DFT results

crystal & symmetry & system & experimental value & functional & remark & maximum zone-center phonon frequency (no LO-TO splitting) [1/cm] \\
\hline
Sn$_2$HfGeN$_4$ & Cm & - & - & GGA-PBEsol & without LO-TO splitting & 777 \\
CuTi$_2$As$_3$ & P-4m2 & - & - & r²SCAN & without LO-TO splitting & 288 \\
VFeCoSn & F-43m & - & - & LDA & without LO-TO splitting & 243 \\
CsYS$_2$ & P6$_3$/mmc & - & - & GGA-PBEsol & without LO-TO splitting & 303 \\
hexagonal InFeO$_3$ & - & at 3 GPa & - & HSE & not the ground state; without LO-TO splitting & 677 \\
Li$_4$CuNBrCl & Imm2 & -0.5% biaxial strain in the (010) plane & - & GGA-PBEsol & without LO-TO splitting & 807 \\
Al$_5$NP$_4$ & R3m & - & - & r²SCAN & without LO-TO splitting & 706 \\
SrHSI & P6$_3$mc & - & - & GGA-PBEsol & without LO-TO splitting & 2582 \\
YScCS & P6$_3$mc & - & - & HSE & without LO-TO splitting & 599 \\
CsRbLi$_2$Hg$_2$Se$_4$ & Cmm2 & on the lattice of CsRbLi2Hg2Te4 & - & r²SCAN & without LO-TO splitting & 302 \\
sphalerite-type cadmium selenide & - & -1.5% uniaxial strain along [110] & unstrained CdSe (zincblende, F-43m): zone-centre TO phonon = 169 cm⁻¹ (300 K) & SevenNet-l3i5 (machine-learned potential) & without LO-TO splitting & 164 \\
HfPdZn$_2$ & F-43m & - & - & PET-OMat-S (machine-learned potential) & without LO-TO splitting & 173 \\
SrYGa2 & Amm2 & - & - & GGA-PBEsol & without LO-TO splitting & 195 \\
RbK4CuSb2 & R-3m & - & - & SevenNet-0+D3(BJ) (machine-learned potential) & without LO-TO splitting & 244 \\
LuNi$_2$Si$_2$ & I4/mmm & - & - & PET-OMat-S (machine-learned potential) & without LO-TO splitting & 435 \\
Sc$_2$ZrN$_3$ & P-3m1 & - & - & PET-OMat-S (machine-learned potential) & without LO-TO splitting & 557 \\